DFT results

Q: What does PBEsol give for the isolated Sb adatom on Pd(111) at an A step (square microfacet)?
A: The distance to the nearest Pd atom (at the step's foot) is 2.59 Å, the Bader charge (at the step's foot) is 0.62 e and the magnitude of its Hirshfeld spin moment (at the step's foot) is 0.00 μB.